First-principles data

2H-SnS2 [P-3m1] was studied in r2SCAN meta-GGA, where its elastic shear modulus equals 17 GPa and its Young's modulus E equals 42 GPa.
Within r2SCAN+U, rhombohedral Gd7ScMo6O30 [R-3] is found to have an elastic shear modulus of 61 GPa and a Young's modulus E of 161 GPa.
Within r2SCAN meta-GGA, trigonal Nb8MoC9 [P-31m] is found to have an elastic shear modulus of 207 GPa and a Young's modulus E of 509 GPa.
La4Ti3O12 [R-3] was studied in GGA-PBEsol, where its elastic shear modulus equals 77 GPa and its Young's modulus E equals 201 GPa.